Computed values

r2SCAN on rescaled PBEsol geometries predicts that a free-standing 0.69 nm thick (100) film of Ni in Fm-3m (4-atomic-layer-thick film) (remark: not checked against measurements) has an E − E_bulk per atom at 0 K of 0.478 eV/atom and an excess energy per unit nominal surface area at 0 K of 2.53 J/m^2.
RPBE//rev-vdW-DF2 gives decomposition of AlH3(N(CH3)3)* into AlH2(N(CH3)3)* and H* on Ru(0001) with a preadsorbed O layer of 9.8 nm⁻² (in-plane cell area 1.02 nm²) (remark: it may split as it lands; the layer rearranges into a higher form than its reference, and a lower one may exist) a reaction barrier measured from the adsorbed reactant of 0.51 eV.
r2SCAN on r2SCAN+rVV10 geometries predicts that one Ne atom in vitreous LaAlO3 (min.-energy site, 1 cell, d(center–nearest atom) = 2.43 Å in pristine glass, min. contact d(Ne···O) = 2.57 Å) (remark: not checked against measurements; a learned potential made the glass) has a dissolution energy (referenced to the free gas, negative if favorable) of 0.48 eV.
HISS gives V_Si with 2 H atoms added, near the interface of Si2N2O on Si(001) (3.5 Å from interface 1 on the Si side) (remark: one site in one model; one charge is only metastable; an unsure charge correction; a broken-symmetry spin state; the same calculation in HSE06 missed its lab check) a +2/+1 trap level above the silicon valence band edge of -0.02 eV.
rev-vdW-DF2//r2SCAN+rVV10 predicts that the etch step (*O)2SiF2 + ClF3(g) → (*O)SiF3 + *OClF2 (ClF3 breaking the Si-O back bond; once the site has reacted with 1 HF) on non-crystalline SiO2 bearing 4.1 fluorine atoms per nm² (at the Si atom initially bonded to two F (1.56, 1.57 Å) and two O (1.60, 1.60 Å), 1.60 Å bond cleaved, 1.45 nm² surface cell) (remark: not checked against measurements; one patch of a glass that a learned potential made; one site of one small amorphous model; the surface is metastable, as it has a lower form) has an E_ads = E(surface + reactant) − E(surface) − E(reactant) of -0.37 eV, an E(product) − E(separated reactants) of -0.33 eV and an E(product) − E(separated reactants) at the best site found of -0.94 eV.
HISS gives a nearest-neighbor P_Si–O_i pair in β-Si3N4 in P6_3/m (M_tot = 1 μ_B at q = -2, M_tot = 0 μ_B at q = -3, metastable state at q = -2) (remark: it has rearranged away from the named sites; one charge is never the lowest (negative U); from an extrapolated curve; such barriers missed their lab check, and real ones can be far lower) a classical barrier for hole capture at charge state -3 (configuration-coordinate diagram) of 2.16 eV.
RPBE//rev-vdW-DF2 gives the reaction AlH3Cl* → AlH2Cl* + H* on Mo(110) (remark: a bond is so stretched that an adsorbate may be little more than its pieces; the path may not begin at the reactant's pose; no saddle was found on the path) a maximum energy along the proposed reaction path, relative to the adsorbed reactant of 0.26 eV.
PBEsol on r2SCAN+rVV10 geometries gives a shorted capacitor of tetragonal (P42/nmc) Hf0.5Zr0.5O2 (100) between O-ended RuO2(100) electrodes (8 cation planes thick, ordered alloy, clamped to the polar phase's lattice, pseudocubic indices, fourfold axis in the plane along the polar phase's long axis, rutile RuO2 strained to fit the film, abrupt single-domain model) (remark: the same calculation in HSE06 missed its lab check; an electrode reconstructed) a two-interface average electron barrier Φe of 2.46 eV and a p-type SBH (average of both contacts) of 1.74 eV.
HSE06 on r2SCAN+rVV10 geometries predicts that wurtzite AlN:Zr with 6.25% cation-site substitution and 2.08% of cation sites vacant for charge compensation (biaxially strained (-1%) (0001) film, single Al44Zr3N48 SQS, coherent polarization reversal through the layered hexagonal phase) (remark: not checked against measurements) has an energy barrier for polarization reversal of 394.0 meV per formula unit.
r2SCAN-D4/SMD//B3LYP-D4 gives the H2O2-induced oxidation in water of the In–N linkage in an InCl2(H2O)–NH2 cluster representing InN (multistep oxidation in 1 M etchant with 3 extra explicit solvent waters) (remark: this method missed its lab check; includes the metal's uptake of water; the metal may hold too few waters) a relative Gibbs energy of the pre-reactive complex (25 °C, separated reactants as zero) of -18.4 kJ/mol and a relative Gibbs energy of TS1 (In-O bond forming and H transfer, 25 °C, separated reactants taken as zero) of 15.5 kJ/mol.
r2SCAN+rVV10 predicts that the reaction B-O + HCl → B-Cl + H-O of one molecule with one B-O bond in borosilicate glass (Si30B8O72 model, Si:B = 15:4) (one typical scissile bond of 1.37 Å, first coordination shell of the attacked B: 3 O, of the leaving O: 1 B and 1 Si subtending 131°) (remark: this method missed its lab check on reaction energies; the glass is a bond-switching model) has a ΔE_rxn (vs. free molecule + empty glass, negative = favourable) of 0.49 eV.
DD-r2SCAN gives N on O's site next to W on Hf's site in HfZrO4 in Pc (an ordered alloy, in its lowest form at each charge) (remark: its two charges lie on unlike sites or axes; not checked against measurements) a (0/-) defect level above the top of the valence band of 4.39 eV, a d(ET − EV)/dp, 0/-1 level of -7 meV/GPa and a ∂(E_CBM − ε(0/-1))/∂P of 21 meV/GPa.
r2SCAN ΔSCF on HSE06 geometries gives an added F atom (bonded to 1 Al at 1.91 Å and 1 Hf at 2.12 Å with an angle of 139°; 0.1 Å into the amorphous Al2O3 from the interface) at an O vacancy with added F (charge +1; 0.1 Å into the amorphous Al2O3 from the interface) in a stack of a-HfO2/a-Al2O3 stack (remark: atoms' shifts narrowly missed their lab check; one small model of the interface; includes a wider rearrangement of the stack; atoms move off their sites) a core-level F 1s binding energy (on a scale that puts the mean O 1s line of the amorphous Al2O3 at 531 eV, calibrated to one measured line of each element) of 685.23 eV.
r2SCAN+rVV10//rev-vdW-DF2 gives Ta(N(CH3)2)5(NH3)* → Ta(N(CH3)2)4(NH3)* + N(CH3)2* on N-terminated ε-TaN(10-11) (remark: this method puts whole depositions too far uphill) a reaction energy E_rxn, non-interacting separate adsorbates of -3.17 eV.
DD-PBE0 on HSE06 geometries gives Ti on Si's site next to interstitial C in 4H-SiC in P63mc (4H polytype, charge -1, spin 1/2, on the quasi-cubic site of Si, about Cs symmetry, nucleus: Ti with 5 C at 1.91 to 2.09 Å, part of the defect, 1.91 Å from the atom with the most spin) (remark: transition-metal guests' couplings missed their lab check; the orbital term is left out, and may be large) an axial component of the ⁴⁷Ti hyperfine tensor, (A∥ − a_iso)/2 of 2.39 MHz.
r2SCAN with a full core hole gives an O atom (neighbours Ga at 1.82 Å (which has 4 O), Ga at 1.87 Å (5 O), Ga at 2.01 Å (5 O)) in amorphous In-Ga-O with In:Ga = 1:5 (no defects, quench #2, broadening = 1 eV, energy calibrated to expt. ZnO peak) (remark: such values missed their lab check; a learned potential made the glass) a X-ray absorption onset E_onset at the O K edge (0.25 Mb criterion) of 532.79 eV, an intensity-weighted mean energy of the O K-edge absorption (528–548 eV) of 538.98 eV, an O K-edge NEXAFS peak position (1st of 3) of 534.7 eV, a photon energy of O K-edge absorption peak 2 of 3 of 539.5 eV and a position of the 3rd of 3 oxygen K-edge X-ray absorption peaks of 544.4 eV.